DFT results

| Formula | Symmetry | System | Method | Conduction band minimum below the vacuum level [eV] |
|---|---|---|---|---|
| (100) TiMnO4 surface | I-4m2, No. 119 | film 7.4 angstroms in thickness | BLYP | 5.62 |
| (010) Cs2TiF4Cl2 surface | C2/m, No. 12 | film 13.7 angstroms in thickness | mBEEF | 4.02 |
| (100) Mg3SnSe4 surface | I-42m, No. 121 | film 15.4 angstroms in thickness | MS0 | 5.43 |
| CaSn2O3 | Pnma, No. 62 | free-standing 2D crystal, number of layers: 1 | rVV10 | 2.85 |